With a hydrogen-like model (on r2SCAN+rVV10's band mass), we obtain for the Au interstitial in BiIn3S4 (Cc) (remark: a hydrogen-like estimate) a donor energy level below the bottom of the conduction band of 0.01 eV.

With r2SCAN+rVV10, against HSE06's band edges, we obtain for interstitial F in TiS2 (R-3m) a donor energy level below the bottom of the conduction band of 0.24 eV, an acceptor level above the VBM of 0.41 eV and a deepest defect level measured from the nearest band edge of 0.24 eV.

With a hydrogen-like model (on r2SCAN's band mass), we obtain for interstitial Li in AgCuHgSnTe4 (I-4) (remark: a hydrogen-like estimate) a donor energy level below the bottom of the conduction band of 0.01 eV and a deepest defect level measured from the nearest band edge of 0.01 eV.

With r2SCAN, against HSE06's band edges, we obtain for a substitutional Fe impurity at the Al site in ordered In0.25Al0.75P (P-43m) a donor energy level below the bottom of the conduction band of 2.30 eV, an acceptor level above the VBM of 1.34 eV, a deepest defect level measured from the nearest band edge of 1.07 eV, a photon energy ħω_max at the maximum of the defect emission band of 1.24 eV and a classical capture barrier of 3.75 eV.

Calculations on the Ag interstitial in BeGeSb2 (I-42d) with a hydrogen-like model (on r2SCAN+rVV10's band mass) (remark: a hydrogen-like estimate) yield a donor energy level below the bottom of the conduction band of 0.02 eV and a deepest defect level measured from the nearest band edge of 0.02 eV.

With r2SCAN, against HSE06's band edges, we obtain for the Na interstitial in Si(CN2)2 (Pn-3m) a donor energy level below the bottom of the conduction band of 1.75 eV, an acceptor level above the VBM of 4.77 eV and a deepest defect level measured from the nearest band edge of 1.75 eV.

With r2SCAN+rVV10, against HSE06's band edges, we obtain for interstitial Ni in Cu2ZnGeTe3S (Cm) a donor energy level below the bottom of the conduction band of 0.31 eV and a deepest defect level measured from the nearest band edge of 0.17 eV.

With a hydrogen-like model (on r2SCAN's band mass), we obtain for the Al interstitial in Sr5Ga6O14 (P21/c) (remark: a hydrogen-like estimate) a donor energy level below the bottom of the conduction band of 0.04 eV.